{"formula": "ReAg2Cl6", "sg": "R-3", "xc": "HSE06@PBE", "maximum spin magnetic moment on a single atom [μB]": 2.139}
{"formula": "scandium aluminum nitride ScAlN2", "sg": "P3m1", "case": "(11-20)-oriented surface, 10.0 Å thin film", "xc": "PBEsol", "nearest-neighbor distance averaged over all atoms [Å]": 1.904, "film thickness t from the outermost nuclear positions [Å]": 8.585, "shortest interatomic distance [Å]": 1.811}
{"formula": "calcium gallium antimonide CaGa2Sb2", "sg": "R-3m", "case": "(11-20)-oriented surface, 4.4 Å thin film", "xc": "PBE", "electron affinity χ [eV]": 3.44}
{"formula": "InGa2Sb2As", "sg": "P3m1", "case": "(11-20)-oriented surface, 4.3 Å thin film", "xc": "PBEsol", "γ_surf [J/m²]": 0.39}
{"formula": "magnesium silver antimonide", "sg": "I-4m2", "case": "neutral Mg monovacancy (VMg), +1.2% biaxial strain in the (001) plane, 24-atom supercell", "xc": "PBEsol", "average outward displacement of the defect's nearest neighbors [Å]": -0.070, "greatest distance moved by any host atom [Å]": 0.070}
{"formula": "nickel antimonide NiSb3", "sg": "Im-3", "case": "Fe on the Ni site (FeNi), with 25% iron", "xc": "WC", "electronic DOS in a window of about ±0.4 eV centered on the Fermi energy [states/eV per atom]": 0.410}
{"formula": "Ga2SeS", "sg": "P-3m1", "case": "sheet, 4 layers", "xc": "vdW-DF-C09", "electron affinity χ [eV]": 4.01}
{"formula": "Mo3Al3SiGe2", "sg": "C2", "xc": "PET-OMat-S (machine-learned potential)", "bulk modulus K [GPa]": 162}
{"formula": "Pt-Ni-Cu-Al compound PtNiCuAl3", "sg": "P4mm", "case": "(110)-oriented surface, 8.4 Å thin film", "xc": "r2SCAN", "γ_surf [J/m²]": 1.24}
{"formula": "gallium aluminum oxide GaAlO3", "sg": "R32", "xc": "PBEsol", "lattice parameter a [Å]": 4.891, "unit-cell edge length c [Å]": 13.23}
{"formula": "indium gallium sulfide InGaS3", "sg": "R32", "case": "(10-10)-oriented surface, 7.3 Å thin film", "xc": "PBEsol", "nearest-neighbor distance averaged over all atoms [Å]": 2.350, "film thickness t from the outermost nuclear positions [Å]": 7.857, "shortest interatomic distance [Å]": 2.227}
{"formula": "alpha-dirhodium trioxide", "case": "(0001)-oriented surface, 9.2 Å thin film", "xc": "r2SCAN", "calculated smallest valence-to-conduction band gap at the same k-point [eV]": 0.716, "experimental value": "bulk Rh2O3 (III, Pbca): band gap = 1.2 eV"}
{"formula": "SiGe15", "sg": "P3m1", "case": "neutral Ge monovacancy (VGe) (site 9 of 15), 48-site supercell, μ_Ge at the Ge-rich limit", "xc": "PBEsol", "remark": "doubtful", "formation enthalpy [eV]": 2.13}
{"formula": "scandium orthoaluminate", "sg": "R3c", "case": "(11-20)-oriented surface, 10.1 Å thin film", "xc": "PBEsol", "γ_surf [J/m²]": 1.65}
{"formula": "dinickel germanide", "sg": "P6_3/mmc", "case": "(10-10)-oriented surface, 14.0 Å thin film", "xc": "PBE", "electronic DOS in a window of about ±0.2 eV centered on the Fermi energy [states/eV per atom]": 0.716}
{"formula": "niobium rhenium silicide NbReSi", "sg": "P31m", "case": "As on the Si site (AsSi) (6-fold site), 1 out of 9", "xc": "PBE", "electronic DOS in a window of about ±0.4 eV centered on the Fermi energy [states/eV per atom]": 0.506}
{"formula": "Ta2O5", "sg": "Pbam", "case": "Nb substituting for Ta, 1 in 8", "xc": "PBEsol", "lattice parameter a [Å]": 5.690, "b-axis lattice constant [Å]": 11.99, "unit-cell edge length c [Å]": 3.569, "mean dopant-site bond length (CN = 5) [Å]": 1.921, "lattice volume change on a per-atom basis [%]": -0.049}
{"formula": "portlandite (CaH2O2)", "case": "free-standing 2D crystal, 3-layer", "xc": "r2SCAN+D3(BJ)", "E_vac − E_VBM [eV]": 5.14}
{"formula": "magnesium monosulfide", "sg": "P6_3mc", "case": "(10-10)-oriented surface, 3.5 Å thin film", "xc": "r2SCAN+rVV10", "electron affinity χ [eV]": 3.40}
{"formula": "LiSbTe2", "sg": "P-421m", "case": "(100) surface, 7.3 Å film", "xc": "PBEsol", "nearest-neighbor distance averaged over all atoms [Å]": 2.743, "film thickness t from the outermost nuclear positions [Å]": 6.679, "shortest interatomic distance [Å]": 2.693}
{"formula": "TiVO4", "sg": "P-421m", "case": "(100) surface, 6.8 Å film", "xc": "PBEsol", "maximum spin magnetic moment on a single atom [μB]": 1.143}
{"formula": "PbSi2Ge3", "sg": "Cm", "xc": "LDA", "electronic DOS in a window of about ±0.4 eV centered on the Fermi energy [states/eV per atom]": 0.104}
{"formula": "cristobalite-type boron arsenate", "sg": "I-4", "case": "(100)-oriented surface, 9.0 Å thin film", "xc": "PBEsol", "E_vac − E_VBM [eV]": 8.46}
{"formula": "zirconium dodecaboride", "sg": "Fm-3m", "case": "(001)-oriented surface, 7.4 Å thin film", "xc": "r2SCAN", "remark": "doubtful: it includes the strain energy of another functional's geometry", "γ_surf [J/m²]": 4.04}
{"formula": "Fe-Co-Pd compound FeCoPd", "sg": "I4mm", "case": "(100)-oriented surface, 4.2 Å thin film", "xc": "AM05", "remark": "doubtful: it includes the strain energy of another functional's geometry", "γ_surf [J/m²]": 2.37}
{"formula": "BaThBr6", "sg": "Pmma", "case": "La substituting for Th, 1 in 4", "xc": "rVV10", "energy of substitution [eV]": 0.89}
{"formula": "KAuS", "sg": "Cmcm", "xc": "HSE06@PBE", "calculated bandgap energy [eV]": 2.96}
{"formula": "Pt-Hg-Ga-Pb compound PtHg2GaPb2", "sg": "R-3m", "case": "neutral Pb monovacancy (VPb), 24-atom simulation cell, with respect to the elemental phases", "xc": "PBE", "formation enthalpy [eV]": 0.93}
{"formula": "CsCNS", "sg": "Pnma", "case": "(100)-oriented surface, 8.2 Å thin film", "xc": "r2SCAN", "calculated smallest valence-to-conduction band gap at the same k-point [eV]": 4.835}
{"formula": "CdI2-type stannic selenide", "case": "free-standing 2D crystal, 1 ML", "xc": "MS2", "directional harmonic mean hole mass ⟨1/m_h*⟩⁻¹ [m_0]": 0.377}
{"formula": "α-cristobalite silicon(IV) oxide", "case": "(100)-oriented surface, 7.6 Å thin film", "xc": "PBE", "remark": "doubtful: it includes the strain energy of another functional's geometry", "γ_surf [J/m²]": 0.56, "experimental value": "SiO2 (amorphous, fused silica): mean surface energy = 0.3 J/m² (approximate, solid-vapour)"}
{"formula": "InSbSe3", "case": "neutral In monovacancy (VIn) in a sheet, 35-atom simulation cell", "xc": "r2SCAN", "remark": "doubtful", "electron work function [eV]": 6.06}